DFT results

1. 4H-carborundum (P63mc), Si–Al defect pair (Si(C)–Al(Si)), on the quasi-cubic site of C and the quasi-cubic site of Si, net spin 0 μB at charge +1 and 1 μB at charge 0: HSE06 + one-dimensional multiphonon theory (remark: such values missed their lab check badly, and real capture can be far faster) hole-capture cross section of the 0 charge state at 300 K, direct multiphonon process 2.4e-17 cm², hole-capture cross section of the 0 charge state at 150 K, direct multiphonon process 2.8e-17 cm², hole-capture cross section of the 0 charge state at 450 K, direct multiphonon process 2.4e-17 cm², hole capture coefficient Cp at 300 K by direct multiphonon capture, initial charge state 0 2.2e-10 cm³/s, thermal activation energy of σp near 300 K, hole capture by the defect in charge state 0 0.00 eV
2. interstitially incorporated Ir in amorphous GeS2, charge 0, mean over cells' lowest sites: HSE06 on r2SCAN geometries (remark: not checked against measurements; a learned potential made the glass; the guest binds to a flaw of the glass in some cells) solution energy with a gas-phase Ir atom as reference -6.63 eV
3. surface reaction Al(CH3)3_ads → Al(CH3)2_ads + CH3_ads on Ru(0001) with an O precoverage of 9.8 × 10¹⁴ atoms/cm², 1.02 nm² cell: harmonic transition-state theory on rev-vdW-DF2 (remark: this method missed its lab check on clean surfaces' barriers; any barrier to entering the layer is left out; no saddle, as the path falls straight to the products; may be too fast, as any rise to the separated fragments isn't counted) log10 of the reactive sticking probability at 300 °C, assuming no blocking by the layer 0.0
4. H at an O vacancy site in amorphous Ga Sn oxide with Ga and Sn in the atomic ratio 1:1, mean over sites, Fermi level at the conduction band minimum, against ½O2 and ½H2: DD-PBE0 (remark: a learned potential made the glass; not checked against measurements) defect formation energy E^f[X^q] for q = +1 3.71 eV
5. SiH3N(CH3)2 adsorbed on (100)-oriented, Co/Si-terminated CoSi after prior adsorption of 4.3 PF3 per nm², 1.17 nm² cell: RPBE//rev-vdW-DF2 (remark: the same calculation in rev-vdW-DF2 missed its lab check on clean surfaces; an adsorbed state may be short-lived) adsorption energy, with more negative values meaning stronger binding 0.06 eV
6. isolated Ni adatom on Ti(0001) under 3% biaxial compressive strain: DFT-PBEsol (remark: probably depends on the cell's size; the program warned about an electronic state; the clean slab's structure differs between functionals) nearest-neighbor Ti distance at the lowest-energy site 2.35 Å, height above the topmost atom of the clean surface at the most stable adsorption site 1.24 Å, adatom local spin magnetic moment, magnitude, by Hirshfeld analysis at the energetically most favorable site 0.01 μB
7. ferroelectric orthorhombic hafnium dioxide, Al–Al defect pair (Al(Hf)–Al(Hf)), charge -1, spin 1/2, about C1 symmetry: PBEsol on HSE06 geometries (remark: this charge is never the stable one; the electron may be partly the host's own) total spin-up minus spin-down population of the Al atoms -0.01 electrons, total spin-up minus spin-down population of the Hf atoms 0.00 electrons, total spin-up minus spin-down population of the O atoms 1.01 electrons
8. gaseous Fe(dmbd)(CO)3, name: tricarbonyl(2,3-dimethylbutadiene)iron: B2GP-PLYP-D3(BJ)//ωB97X-D3(BJ) (remark: not checked against measurements; the double hybrid and the other functionals disagree) IE_v 8.64 eV, IE_ad 8.16 eV
9. GaN(10-10), with one F on each top Ga and one H on each top N, N atom (in C8H25HfN4; bonded to 2 C and Hf; one of 3 alike) of reacted Hf(NMe2)4 (turned into C8H25HfN4 (with H from the slab, on F)), coverage 1.01 per nm²: r2SCAN ΔSCF on r2SCAN+rVV10 geometries (remark: its lab check passed, but had no case like this; other products may be lower) EB(N 1s) (adsorbate-free surface E_vac = 0, calibrated to one experimental line) 403.61 eV, ΔBE(N 1s) vs. the substrate peak -0.10 eV, initial-state term of ΔEB(N 1s) relative to the substrate line -1.43 eV, core-hole screening contribution to the N 1s BE shift relative to the substrate signal 1.33 eV
10. amorphous GaZnO_x (Ga/Zn = 1/1), O atom (neighbours Zn at 1.89 Å (which has 4 O), Zn at 1.91 Å (4 O), Zn at 2.01 Å (4 O), Zn at 2.03 Å (4 O)), defect-free, quenched sample 3, 1 eV broadening, energy scale calibrated to ZnO's measured peak: r2SCAN with half a core hole (remark: such values missed their lab check; a learned potential made the glass) O K-edge onset energy (σ = 0.25 Mb) 531.87 eV, center of gravity of the O K-edge absorption from 528 to 548 eV 539.05 eV, oxygen K-edge absorption peak energy (1st of 2 peaks) 534.0 eV, photon energy of O K-edge absorption peak 2 of 2 537.9 eV
11. rutile stannic oxide (P42/mnm), Pd on the Sn site, net spin 1 μB at charge +1 and 0 μB at charge 0: HISS (remark: such values missed their lab check) emission FWHM at 0 K for electron capture in charge state +1 0.51 eV
12. bare Cu(111), W atom (bonded to 5 Cl, and to 3 Cu of the surface) of intact adsorbed WCl5, coverage 1.14 per nm²: PBEsol ΔSCF on r2SCAN+rVV10 geometries (remark: its lab check passed, but had no case like this; may be in another magnetic state; its calibration, in a metal, may not carry over; less sure for a transition metal in a compound) W 4f7/2 binding energy (referenced to the Fermi level, calibrated to one measured line) 31.76 eV
13. hydroxylated (101) face of α-cristobalite SiO2 with 4.9 OH nm⁻² present as single silanols, band of the antisymmetric Si-C stretch of CH3 bonded to Si (mixed with the rock of CH3 bonded to Si; 2 modes per cell) at the reacting site before the step O-SiMe3* + AlCl3 → O-AlCl2* + SiMe3Cl (earlier: SiMe3(NMe2) binds at O-H and loses NMe2 as HNMe2), 1.6 nm² cell: DFT-PBEsol (remark: not checked against measurements; less sure, as it couples to atoms that were held) IR intensity per cell from the dynamic dipole normal to the surface 0.2 km/mol
14. rearranged OH-terminated amorphous Al2O3 with 0.9 OH/nm² replaced by Br, 1.11 nm² cell: r2SCAN+rVV10 (remark: a rebuilt layer, which a real surface needn't reach; one patch of a glass that a learned potential made) vacuum level shift relative to the unmodified surface, referenced to the electrostatic potential deep in the slab 0.71 eV
15. aqueous cleavage of the Zn-O bond of Zn(OH)(H2O)2-OIn(OH)2(H2O) (a cluster model of an oxide of In, Ga, Zn or Sn, such as IGZO or ITO) by HF with H3O⁺, 3 further explicit waters, etchant at 1 mol/L, its parts already together, a path on which the metal first binds the new group: ωB97M-V/SMD//B3LYP-D4 (remark: this method missed its lab check; the metal has fewer neighbors than in many solids, so may react far more easily than its film; the metal may hold too few waters; ωB97M-V's barriers on metals are below measured ones; forms with a further bridge, which can be much lower, were left out) ΔG‡ component at 25 °C from the electronic energy in vacuum 16.1 kJ mol⁻¹, ΔΔG‡_solv (continuum model, 25 °C) 14.8 kJ mol⁻¹, ΔZPVE term in ΔG‡ (25 °C) 0.2 kJ mol⁻¹, thermal enthalpy correction to ΔG‡ (excluding ZPE) at 25 °C -4.0 kJ mol⁻¹, −TΔS‡ at 25 °C 7.9 kJ mol⁻¹
16. germanium (Ge), O–S defect pair (O(i)–S(Ge)), at the measured lattice, charge +1, Cs symmetry: DFT-HSE06 (remark: the cell may be too small) mean O–Ge distance over 2 neighbors of the defect O atom in a 64-site cell with one k-point 1.757 Å, mean S–Ge distance over 2 neighbors of the defect S atom in a 64-site cell with one k-point 2.390 Å